First-principles data

HSE06 predicts that the Ge3 Se4 (110) surface in C2/m (d_slab = 3.6 Å) has a computed band gap of 0.00 eV. HSE06 gives a (110) film of Ti5Ru3 (about 9 Å thick, with Ni for the outermost Ru) a computed band gap of 0.00 eV. HSE06+D3 gives a sheet of ZrSnSe4 in P21/m (1 layer) a computed band gap of 1.39 eV. PBEsol predicts that Ge2 In1 La6 in P-62m has a computed band gap of 0.00 eV. HSE03 predicts that Au1 La1 Sn1 in P63mc has a computed band gap of 0.00 eV. HSE06 gives As1 F2 P1 Sr2 in Pm a computed band gap of 0.00 eV. HSE03 gives Ir4 P2 Sb2 Sc1 Ta2 Y1 in Pm a computed band gap of 1.01 eV. HSE06 predicts that the Hf1 Sn6 V6 (10-11) surface in P6/mmm (d_slab = 4.1 Å) has a computed band gap of 0.00 eV. r²SCAN predicts that the Au5 Sn4 (001) surface in I4/m (d_slab = 8.1 Å) has a computed band gap of 0.00 eV. optB88-vdW gives Al5 Co2 Rh3 in P2/m a computed band gap of 0.00 eV. r²SCAN gives the Mg2 Mn1 Se3 (100) surface in Imm2 (d_slab = 4.2 Å) (remark: not the ground state) a computed band gap of 2.39 eV. LDA gives B1 Rb1 S3 in P21/c a computed band gap of 2.13 eV.